With r²SCAN+rVV10//rev-vdW-DF2, we obtain for the reaction CH3C(CH2)(CH3)N* → CH3C(CH2)CH3* + N* on Mo(111) (remark: not checked against measurements) a reaction energy (each species adsorbed separately) of -0.61 eV.
Calculations on the point defect N_C in 4H-silicon carbide (lattice site of multiplicity 2 and Wyckoff letter b, bonded to 4 Si, bond lengths averaging 1.88 Å) with DD-RSH-CAM + a hydrogenic model with r²SCAN's band mass (remark: this method missed its lab check) yield a transition level above valence band (+1/0) of 3.29 eV and a transition level below conduction band (+1/0) of 0.05 eV. As measured, SiC (4H, P63mc) has a defect level below the conduction band of 124 meV (for N, donor, cubic site, photoluminescence) and a defect level below the conduction band of 126 meV (for N, 298 K, donor, cubic site).